Q: What does r2SCAN give for neutral v_N (next to 2 Al and 2 Ga) in Al₃GaN₄ [P-4m2, tetragonal] (32-atom simulation cell, with respect to the elemental phases)?
A: The formation energy is 5.1 eV.

Task: estimate the r2SCAN result for a neutral Co vacancy (site 2 of 2) in CsCo3O6 [C2/m] (30-atom cell, from the pure elements).
Answer: formation energy 5.3 eV

Q: What does PET-MAD-S 1.6 (machine-learned potential) give for a neutral Sb vacancy (site 2 of 4) in Ge2Sb4STe7 [Cm] (42-atom cell, from the pure elements) (remark: doubtful: it includes the strain energy of another functional's geometry)?
A: The formation energy is 1.0 eV.

Q: What does vdW-DF2 give for neutral v_O in kapellasite (Cl₂Cu₃H₆O₆Zn) (36-atom simulation cell, with respect to the elemental phases) (remark: doubtful: it includes the strain energy of another functional's geometry)?
A: The formation energy is 2.9 eV.